Calculated properties

DFT-PBE run on cubic Ag2CoAl (Fm-3m, cubic) finished: formation energy = 0.17 eV/atom